Computed values

B3 Ir1 U1 [P6$_{3}$/mmc] by r2SCAN -> absorption cross section per particle volume (C$_{abs}$/V) for a small sphere immersed in water, 400 to 700 nm 11 μm²/μm³, absorption cross section per particle volume (C$_{abs}$/V) for a small sphere immersed in water, 700 to 1350 nm 3.9 μm²/μm³
Cu1 Ge3 Y1 [P2/m] by r2SCAN -> absorption cross section per particle volume (C$_{abs}$/V) for a small sphere immersed in water, 400 to 700 nm 12 μm²/μm³, absorption cross section per particle volume (C$_{abs}$/V) for a small sphere immersed in water, 700 to 1350 nm 3.8 μm²/μm³
Mg3Rh2 [I4/mmm] by r2SCAN -> absorption cross section per particle volume (C$_{abs}$/V) for a small sphere immersed in water, 400 to 700 nm 23 μm²/μm³, absorption cross section per particle volume (C$_{abs}$/V) for a small sphere immersed in water, 700 to 1350 nm 6.3 μm²/μm³
C1 Ir1 Zr3 [Cmcm] by r2SCAN -> absorption cross section per particle volume (C$_{abs}$/V) for a small sphere immersed in water, 400 to 700 nm 16 μm²/μm³, absorption cross section per particle volume (C$_{abs}$/V) for a small sphere immersed in water, 700 to 1350 nm 5.0 μm²/μm³
BaRhIn3Sn [Pmma] by r2SCAN -> absorption cross section per particle volume (C$_{abs}$/V) for a small sphere immersed in water, 400 to 700 nm 15 μm²/μm³, absorption cross section per particle volume (C$_{abs}$/V) for a small sphere immersed in water, 700 to 1350 nm 3.6 μm²/μm³
In8 Pd1 Y2 [P4/mmm] by r2SCAN -> absorption cross section per particle volume (C$_{abs}$/V) for a small sphere immersed in water, 400 to 700 nm 13 μm²/μm³, absorption cross section per particle volume (C$_{abs}$/V) for a small sphere immersed in water, 700 to 1350 nm 3.8 μm²/μm³
Cu2 Pd1 Pt1 [Cmmm] by r2SCAN -> absorption cross section per particle volume (C$_{abs}$/V) for a small sphere immersed in water, 400 to 700 nm 19 μm²/μm³, absorption cross section per particle volume (C$_{abs}$/V) for a small sphere immersed in water, 700 to 1350 nm 4.2 μm²/μm³
Y4Ir3Ag [R-3m] by r2SCAN -> absorption cross section per particle volume (C$_{abs}$/V) for a small sphere immersed in water, 400 to 700 nm 23 μm²/μm³, absorption cross section per particle volume (C$_{abs}$/V) for a small sphere immersed in water, 700 to 1350 nm 5.2 μm²/μm³